{"formula": "Ti2NbSn", "sg": "Cmcm, No. 63", "xc": "DFT-r2SCAN", "density [g/cm³]": 7.097, "mean nearest-neighbour (NN) spacing [angstrom]": 2.776, "lattice parameter a [angstrom]": 6.234, "cell parameter along the b axis [angstrom]": 9.728, "c-axis length [angstrom]": 4.744, "average nearest-neighbor distance at the 14-coordinate Nb site [angstrom]": 3.036}
{"formula": "NbRuAs", "sg": "F-43m", "xc": "DFT (LDA)", "remark": "doubtful: the gap is so narrow that the bands may be inverted", "electron band mass [m_0]": 0.27}
{"formula": "KMg2Cd2As3", "sg": "R-3m", "xc": "HISS", "theoretical band-gap energy [eV]": 1.2}
{"formula": "LaTlSSe", "sg": "P-6m2, No. 187", "case": "on the lattice of YTlSSe", "xc": "B1WC", "theoretical band-gap energy [eV]": 2.1}
{"formula": "Ti6SnPb", "sg": "Amm2", "xc": "DFT (LDA)", "electronic DOS in a window of about ±0.4 eV centered on the Fermi energy [states/eV per atom]": 1.242}
{"formula": "InAlPAs", "sg": "P3m1, No. 156", "xc": "DFT-HSE06", "theoretical band-gap energy [eV]": 2.0}
{"formula": "Hf3MoC4", "sg": "Cmmm, No. 65", "xc": "r2SCAN+rVV10", "electronic DOS in a window of about ±0.2 eV centered on the Fermi energy [states/eV per atom]": 0.358}
{"formula": "MgCuZn2Se4", "sg": "I-42m, No. 121", "xc": "DFT-HSE06", "remark": "doubtful: the average over energy may be far from the value at the Fermi level itself, and can even change the other way", "electronic DOS in a window of about ±0.2 eV centered on the Fermi energy [states/eV per atom]": 0.549}
{"formula": "Zr2MoSi6", "sg": "C222, No. 21", "xc": "DFT-PBEsol", "E_f [eV atom⁻¹]": -0.6}
{"formula": "MgTiTa", "sg": "P4/nmm", "xc": "DFT-PBEsol", "incompressibility [GPa]": 83}
{"formula": "Ba3TiZr2O9", "sg": "P-3m1, No. 164", "xc": "DFT-PBEsol", "mean long-wavelength refractive index": 2.327, "refractive index difference ne − no": -0.003}
{"formula": "La2Ir2Cu", "sg": "Immm, No. 71", "xc": "PET-OMat-S (machine-learned potential)", "incompressibility [GPa]": 108}
{"formula": "Hf2Ti3NbN6", "sg": "P-3m1, No. 164", "xc": "PET-MAD-S 1.6 (machine-learned potential)", "mean atomic volume [Å3/atom]": 10}
{"formula": "Ti4CN2", "sg": "I4/mmm, No. 139", "xc": "DFT-r2SCAN", "remark": "doubtful: two programs disagree under PBEsol", "E_f [eV atom⁻¹]": -1.5}
{"formula": "MnFe2Ga", "sg": "Fm-3m, No. 225", "xc": "vdW-DF-cx", "remark": "not the ground state", "electronic DOS in a window of about ±0.2 eV centered on the Fermi energy [states/eV per atom]": 0.428, "average electron speed at the Fermi level [10⁵ m/s]": 1.650, "electron spin polarization in an energy window around EF [%]": 75.11, "largest single-site spin moment (m_max) [Bohr magnetons]": 2.316}
{"formula": "RuAu3", "sg": "Pm-3m, No. 221", "xc": "DFT-HSE06", "remark": "doubtful", "electronic DOS in a window of about ±0.2 eV centered on the Fermi energy [states/eV per atom]": 0.863}
{"formula": "HfZrIn", "sg": "P63/mmc, No. 194", "xc": "DFT-r2SCAN", "electronic DOS in a window of about ±0.4 eV centered on the Fermi energy [states/eV per atom]": 0.912, "highest Γ-point phonon frequency of the simulation cell [1/cm]": 171.8, "ΔE_mix vs. P63/mmc Zr2In and P63/mmc Hf2In [meV atom⁻¹]": 1.954}
{"formula": "Tl3TeBr", "sg": "C2/m, No. 12", "case": "-3% biaxial strain in the (100) plane", "xc": "WC", "strain energy Es [meV atom⁻¹]": 4.845, "mean in-plane normal stress in the tension-positive convention [GPa]": -0.778}
{"formula": "GaIn4As3P2", "sg": "R3m, No. 160", "case": "at 3 GPa", "xc": "SG4", "min. optical phonon freq. at Γ (imag. as negative) [1/cm]": 29.10}
{"formula": "Mo2WAl9", "sg": "Fmmm, No. 69", "xc": "rev-vdW-DF2", "E_f [eV atom⁻¹]": -0.2}
{"formula": "ordered Rb0.5Li0.5Br", "sg": "Immm, No. 71", "case": "+1.5% uniaxial strain along [100]", "xc": "DFT-r2SCAN", "strain energy Es [meV atom⁻¹]": 0.508, "uniaxial normal stress (compression negative) [GPa]": 0.343}
{"formula": "ScTiPtGa", "sg": "P4mm", "xc": "DFT-PBEsol", "Debye temperature from elastic constants [K]": 337.5}
{"formula": "Nb2ZnC", "sg": "P63/mmc", "case": "-1% biaxial strain in the (10-10) plane", "xc": "DFT-HSE06", "remark": "without LO-TO splitting", "highest Γ-point phonon frequency [1/cm]": 692}
{"formula": "MgZr3N", "sg": "Pmmm, No. 47", "case": "-1.2% uniaxial strain along [100]", "xc": "PET-OMAD-S (machine-learned potential)", "mean atomic volume [Å3/atom]": 18}
{"formula": "Ti6InSn", "sg": "P-6m2", "case": "on the lattice of Ti6InGe", "xc": "MS2", "electronic DOS in a window of about ±0.2 eV centered on the Fermi energy [states/eV per atom]": 0.773}
{"formula": "Cd3Hg5S6Se2", "sg": "P3m1", "xc": "DFT-PBEsol", "E_f [eV atom⁻¹]": -0.4}
{"formula": "In2Te5", "sg": "I4/m, No. 87", "xc": "MGGAC", "harmonic mean of the directional hole effective masses [m_0]": 0.584}
{"formula": "bcc Ta", "case": "+1.2% uniaxial strain along [111]", "xc": "DFT-PBEsol", "basal-plane ρλ [10⁻¹⁶ Ω m²]": 4.138, "c-axis resistivity scaling figure of merit (ρ0λ) [10⁻¹⁶ Ω m²]": 4.104, "strain energy Es [meV atom⁻¹]": 1.405, "uniaxial normal stress (compression negative) [GPa]": 2.223}
{"formula": "BaSr2ZrSn2O9", "sg": "P3m1", "xc": "rigid-ion Morse (force field)", "mean atomic volume [Å3/atom]": 14}
{"formula": "Sc3AlC", "sg": "P63/mmc, No. 194", "xc": "DFT-PBEsol", "electronic DOS in a window of about ±0.2 eV centered on the Fermi energy [states/eV per atom]": 0.301}
{"formula": "ordered Mg0.5Cd0.5S", "sg": "R3m, No. 160", "case": "+1.5% biaxial strain in the (0001) plane", "xc": "DFT-r2SCAN", "strain perpendicular to the (0001) plane [%]": -1.244}
{"formula": "AlB2-type ScB2", "xc": "GW (G₀W₀@PBE)", "electronic DOS in a window of about ±0.2 eV centered on the Fermi energy [states/eV per atom]": 0.257, "average electron speed at the Fermi level [10⁵ m/s]": 6.631}